formula  symmetry  method  band gap pressure coefficient [meV/GPa]  calculated dE_g/d ln V [eV]  calculated logarithmic volume derivative of the minimum direct bandgap [eV]  bulk modulus (K) [GPa]
Sr3Al3NbSi2O14  P321  r²SCAN  26.2  -2.77  -2.73  106